Simulation summary

monoclinic NiRh2Te4 (space group #8) by PBEsol (remark: doubtful) -> formation energy -0.3 eV/atom
cubic CsRb3Au4 (space group #229) by PET-MAD-S 1.6 (machine-learned potential) -> formation energy -0.3 eV/atom
rock-salt PbSe (space group Fm-3m) by WC (remark: doubtful: it includes the strain energy of another functional's geometry) -> formation energy -0.5 eV/atom; vs experimental value: formation enthalpy -102.9 kJ/mol, or -0.5332 eV/atom (298 K)
monoclinic Ru4Co2CuNiAl4 (space group #12) by SevenNet-l3i5 (machine-learned potential) -> formation energy -0.4 eV/atom
monoclinic HfSnS2Se2 (space group #10), 2D form, 1-layer-thick film by LDA (remark: doubtful: it includes the strain energy of another functional's geometry) -> formation energy -0.8 eV/atom
Ti3NiSi4 (space group Pmc21) by PBE -> formation energy -0.6 eV/atom
monoclinic YScIn2Al8N12 (space group #8) by PBEsol (remark: doubtful: it includes the strain energy of another functional's geometry) -> formation energy -1.2 eV/atom
Mn2Al2PbGe (space group P4mm) by MACE-MPA-0 (machine-learned potential) -> formation energy 0.0 eV/atom
monoclinic Sc5Al2N7 (space group #12) by SCAN (remark: doubtful: it includes the strain energy of another functional's geometry) -> formation energy -1.9 eV/atom
monoclinic PbSi5 (space group #12) by PBE (remark: doubtful: it includes the strain energy of another functional's geometry) -> formation energy 0.2 eV/atom
orthorhombic ScHf2ZrN (space group #63) by PBEsol -> formation energy -0.8 eV/atom
cubic Ag3CuI4 (space group #215) by PBE -> formation energy -0.3 eV/atom
monoclinic MoReS4 (space group #6), 2D form, 1-layer-thick film by vdW-DF-cx -> formation energy -0.7 eV/atom
InAl2PAs2 (space group Imm2) by PBE+D3(BJ) (remark: doubtful: it includes the strain energy of another functional's geometry) -> formation energy -0.4 eV/atom
monoclinic WVS4 (space group #12), 2D form, 1-layer-thick film by MACE-MPA-0 (machine-learned potential) (remark: doubtful: it includes the strain energy of another functional's geometry) -> formation energy -0.8 eV/atom
rhombohedral Al6VGaO12 (space group #146) by AM05 (remark: doubtful: it includes the strain energy of another functional's geometry) -> formation energy -2.7 eV/atom
monoclinic Ge2Sb2Te5 (space group #8) by PET-OMat-S (machine-learned potential) -> formation energy -0.1 eV/atom; vs experimental value: Ge2Sb2Te5 (layered tetradymite-like, P-3m1): formation enthalpy -96.16 kJ/mol (298 K, silver-saturated, extrapolated from 455-505 K, EMF of galvanic cells)
cubic NaCuZn2H6 (space group #225) by PET-OMat-S (machine-learned potential) -> formation energy 0.3 eV/atom
monoclinic SnGeSb2Te5 (space group #8) by PET-OMat-S (machine-learned potential) -> formation energy -0.1 eV/atom
rhombohedral GeBiSbTe4 (space group #160), 2D form, 1-layer-thick film by rev-vdW-DF2 -> formation energy -0.1 eV/atom
Cs2InBiCl6 (space group Fm-3m) by PBE+D3(BJ) (remark: doubtful: it includes the strain energy of another functional's geometry) -> formation energy -1.5 eV/atom
orthorhombic Sc4InN5 (space group #71) by PBE -> formation energy -1.4 eV/atom
Al3In3Se4S2, 2D form by PBE -> formation energy -0.6 eV/atom
cubic CoAl3 (space group #221) by PET-OMat-S (machine-learned potential) -> formation energy -0.2 eV/atom; vs experimental value: CoAl3 (phase not stated): formation enthalpy -0.395 eV/atom (298 K)
In2SnPb (space group I-42d) by r²SCAN (remark: doubtful: it includes the strain energy of another functional's geometry) -> formation energy 0.1 eV/atom
monoclinic MgCdZn2SeTe3 (space group #6) by PBE -> formation energy -0.6 eV/atom
tetragonal Cr4FeRu3N2 (space group #139) by r2SCAN+rVV10 (remark: doubtful: it includes the strain energy of another functional's geometry) -> formation energy 0.1 eV/atom
VTaO4 (space group I41md) by PBEsol -> formation energy -2.7 eV/atom
hexagonal SiO2 (space group #181) by PBE -> formation energy -2.8 eV/atom; vs experimental value: SiO2 (alpha quartz, P3121): formation enthalpy -910.94 kJ/mol
rhombohedral NiPd (space group #166) by PBE (remark: doubtful: it includes the strain energy of another functional's geometry) -> formation energy 0.1 eV/atom
monoclinic WMoS2Te2 (space group #8), 2D form, 1-layer-thick film by LDA (remark: doubtful: it includes the strain energy of another functional's geometry) -> formation energy -0.5 eV/atom
monoclinic GeSiO4 (space group #12) by PBEsol -> formation energy -2.2 eV/atom